trigonal Zn2Ni2NbTi in P-3m1, No. 164; r²SCAN+rVV10; energy of formation -0.29 eV/atom
rhombohedral Al3NiTa2 in R-3m, No. 166; mBEEF; energy of formation -0.49 eV/atom
trigonal ZrSi5C4Ge2 in P3m1, No. 156; HSE06; energy of formation 0.18 eV/atom
InVSe2 in P-6m2, +2.25% shear strain between [0001] and [1-100]; MACE-MPA-0 (machine-learned potential); energy relative to the unstrained cell 0.284 meV/atom; shear stress 0.175 GPa
monoclinic Ga4N3P in Pm, No. 6; HSE06; volume 13.3 Å³/atom
monoclinic Zn2Cd3STe4 in Cm, No. 8, -2.4% biaxial strain parallel to (010); HISS; volume 29.2 Å³/atom
Li5InO4 in C2/m; PBEsol; transverse speed of sound in a polycrystal 3.185 km/s; elastic Debye temperature 482.0 K
cubic InCa3O in Pm-3m, No. 221; PET-OMAD-S (machine-learned potential); shear modulus (Hill average) 34.00 GPa; Young's modulus (Hill average) 83.83 GPa; elastic constant C11 79.01 GPa; elastic constant C12 38.88 GPa; elastic constant C44 48.41 GPa; Poisson's ratio (Hill average) 0.233